First-principles data

Fr2US3 (space group C2/m) by r²SCAN+rVV10 → electron effective mass along b 8.2 m_e, electron mass parallel to the a-axis 18 m_e
Zn$_2$SnSe$_4$ (space group I-4, no. 82) by r²SCAN+rVV10 → in-plane (ab) electron effective mass 0.15 m_e, c-axis electron effective mass 0.21 m_e
CeYO2Te (space group I4mm) by r²SCAN → in-plane (ab) electron effective mass 1.5 m_e, c-axis electron effective mass 9.6 m_e
LiCeOS (space group P4/nmm) by r²SCAN → in-plane (ab) electron effective mass 2.1 m_e